NpZr2F11 (Ibam) by r2SCAN+U → mean Np Bader volume 18.1 Å3, mean Zr Bader volume 9.7 Å3, mean F Bader volume 15.0 Å3
CuBaP (#187) by r²SCAN → mean Ba Bader volume 26.0 Å3, mean Cu Bader volume 17.2 Å3, mean P Bader volume 26.5 Å3
Al2Ru3Pr5 (#199) by r²SCAN → mean Pr Bader volume 23.3 Å3, mean Ru Bader volume 32.1 Å3, mean Al Bader volume 15.7 Å3
Ca7Bi3N2 (I4/mmm) by r2SCAN+rVV10 → mean Ca Bader volume 14.5 Å3, mean Bi Bader volume 53.8 Å3, mean N Bader volume 19.6 Å3
SnNbSb (#70) by r²SCAN → mean Nb Bader volume 16.3 Å3, mean Sn Bader volume 24.3 Å3, mean Sb Bader volume 26.0 Å3
Sn4Cu4La7SrO24 (#6) by r²SCAN → mean Sr Bader volume 16.1 Å3, mean La Bader volume 17.7 Å3, mean Cu Bader volume 8.5 Å3, mean Sn Bader volume 9.7 Å3, mean O Bader volume 12.6 Å3
BaPd5P3 (Cmcm) by r²SCAN → mean Ba Bader volume 24.7 Å3, mean Pd Bader volume 16.7 Å3, mean P Bader volume 16.4 Å3
Pu7O12 (#148) by r2SCAN+U → mean Pu Bader volume 17.6 Å3, mean O Bader volume 13.8 Å3
Ca4SbI5 (#12) by r2SCAN+rVV10 → mean Ca Bader volume 14.9 Å3, mean Sb Bader volume 51.4 Å3, mean I Bader volume 52.7 Å3
AlTi5 (#65) by r²SCAN → mean Ti Bader volume 15.5 Å3, mean Al Bader volume 23.4 Å3
PdBaGe2 (#166) by r²SCAN → mean Ba Bader volume 27.9 Å3, mean Pd Bader volume 22.4 Å3, mean Ge Bader volume 22.6 Å3
Zn3BaAs3 (#223) by r²SCAN → mean Ba Bader volume 30.2 Å3, mean Zn Bader volume 16.0 Å3, mean As Bader volume 29.6 Å3
NbTlFr2O4 (#82) by r²SCAN → mean Fr Bader volume 39.9 Å3, mean Tl Bader volume 31.2 Å3, mean Nb Bader volume 12.1 Å3, mean O Bader volume 19.5 Å3
Zn5Co3 (#65) by r²SCAN → mean Co Bader volume 12.6 Å3, mean Zn Bader volume 12.4 Å3
Sn2Ti6Si (#189) by r²SCAN → mean Ti Bader volume 12.9 Å3, mean Sn Bader volume 29.8 Å3, mean Si Bader volume 23.9 Å3
La4Pt2Ag5 (P2/m) by r²SCAN → mean La Bader volume 22.8 Å3, mean Pt Bader volume 25.5 Å3, mean Ag Bader volume 26.8 Å3
Mn2CrSbN (#123) by r²SCAN → mean Cr Bader volume 11.5 Å3, mean Mn Bader volume 11.4 Å3, mean Sb Bader volume 27.0 Å3, mean N Bader volume 11.2 Å3
Mg5Pt4Cu (P4/mmm) by r²SCAN → mean Mg Bader volume 5.2 Å3, mean Pt Bader volume 26.2 Å3, mean Cu Bader volume 22.8 Å3
GaCsH4 (#137) by r²SCAN → mean Cs Bader volume 40.5 Å3, mean Ga Bader volume 17.9 Å3, mean H Bader volume 14.2 Å3
SrAu2Sn2 (I4/mmm) by r²SCAN → mean Sr Bader volume 20.9 Å3, mean Au Bader volume 27.7 Å3, mean Sn Bader volume 25.8 Å3
Mo6Nb5Hf (#71) by r²SCAN → mean Hf Bader volume 14.0 Å3, mean Nb Bader volume 15.2 Å3, mean Mo Bader volume 18.7 Å3
Ag3Ca3Sb2As (#189) by r²SCAN → mean Ca Bader volume 14.4 Å3, mean Ag Bader volume 23.1 Å3, mean Sb Bader volume 37.3 Å3, mean As Bader volume 27.4 Å3
SnNi2Y (#51) by r²SCAN → mean Y Bader volume 15.7 Å3, mean Ni Bader volume 14.3 Å3, mean Sn Bader volume 27.1 Å3
TiK2F6 (#225) by r²SCAN → mean K Bader volume 19.2 Å3, mean Ti Bader volume 6.3 Å3, mean F Bader volume 15.7 Å3
Y2PtAgGa4 (Amm2) by r²SCAN → mean Y Bader volume 15.5 Å3, mean Pt Bader volume 25.0 Å3, mean Ag Bader volume 21.4 Å3, mean Ga Bader volume 17.9 Å3
Ag2Pd3Y2 (#12) by r²SCAN → mean Y Bader volume 15.3 Å3, mean Pd Bader volume 21.3 Å3, mean Ag Bader volume 21.6 Å3
InZnSr2 (#123) by r²SCAN → mean Sr Bader volume 22.0 Å3, mean Zn Bader volume 36.8 Å3, mean In Bader volume 44.8 Å3
spinel MgY2Te4 by r2SCAN+rVV10 → mean Y Bader volume 16.4 Å3, mean Mg Bader volume 7.8 Å3, mean Te Bader volume 50.6 Å3
GaSb2Te2Cl4 (#2) by r2SCAN+rVV10 → mean Ga Bader volume 10.6 Å3, mean Sb Bader volume 29.5 Å3, mean Te Bader volume 37.0 Å3, mean Cl Bader volume 31.8 Å3
vacancy-ordered double perovskite HfRb2Cl6 (#225) by r2SCAN+rVV10 → mean Rb Bader volume 27.5 Å3, mean Hf Bader volume 11.2 Å3, mean Cl Bader volume 30.9 Å3
CmAsO3 (#11) by r²SCAN → mean Bader volume per curium atom 16.9 Å3, mean As Bader volume 12.0 Å3, mean O Bader volume 12.7 Å3
NpRb4O5 (#79) by r2SCAN+U → mean Rb Bader volume 26.2 Å3, mean Np Bader volume 16.2 Å3, mean O Bader volume 17.2 Å3